Crystal; Symmetry; Functional; Result
L12 Pd3Ti; -; r²SCAN; "G-modulus 93 GPa; E 241 GPa"
MnTe2Ti; #7; r2SCAN+rVV10; atomic volume 26.5 Å3/atom